First-principles data

Crystal; Symmetry; Functional; Result
ClF₄Fr; Immm; HSE; calculated Eg 5.5 eV
defect chalcopyrite Ga₂Te₄Zn; -; r²SCAN shifted to the HSE06 gap with spin–orbit coupling; "n(E ⊥ c) at 589 nm 3.54; c-axis refractive index at 589 nm 3.58"
GaSn; Cmcm; r²SCAN; "plasma frequency ωp 9.02 eV; square root of the mean-square Fermi velocity 12.5 ×10⁵ m/s; resistivity–mean free path product (ρλ) 8.23 ×10⁻¹⁶ Ω m²; lowest Drude plasma frequency 8.58 eV; maximum plasma energy ħω_p 9.73 eV; resistivity scaling figure of merit ρλ for the best axis 6.83 ×10⁻¹⁶ Ω m²"
PdSe2; Pa-3; r²SCAN; "reflectance dip wavelength 630 nm; reflectivity at the bottom of the spectral dip 39 %"